Calculations on near-interface V_Al, SiO$_2$ on the polar faces of Al$_{0.25}$Ga$_{0.75}$N (3.9 Å into the Al0.25Ga0.75N from interface 2, the N face, (000-1), of Al0.25Ga0.75N against SiO2, at a site bonded to 4 N) with HSE06 (remark: one site in one model; shallow levels aren't counted; the defect moves or rebonds away from this site) yield a stable charge with the Fermi level at the VBM of Al0.25Ga0.75N of 4 e and a stable charge with the Fermi level at the CBM of Al0.25Ga0.75N of -3 e.

With TASK, we obtain for an N vacancy near the interface of Si3N4 on the polar faces of Al0.25Ga0.75N (1.2 Å into the amorphous Si3N4 from interface 1, the metal face, (0001), of Al0.25Ga0.75N against Si3N4) (remark: one site in one model; shallow levels aren't counted) a stable charge with the Fermi level at the VBM of Al0.25Ga0.75N of 3 e and a stable charge with the Fermi level at the CBM of Al0.25Ga0.75N of -1 e.

Calculations on a near-interface H_i at the Al$_{0.25}$Ga$_{0.75}$N(0001)/Al$_2$O$_3$ interface (5.0 Å into the Al0.25Ga0.75N from interface 2, the N face, (000-1), of Al0.25Ga0.75N against Al2O3, bonded to 1 N at charge +1, bonded to 1 Al + 2 Ga at charge -1) with r2SCAN (remark: one site in one model; shallow levels aren't counted) yield a stable charge with the Fermi level at the VBM of Al0.25Ga0.75N of 1 e and a stable charge with the Fermi level at the CBM of Al0.25Ga0.75N of -1 e.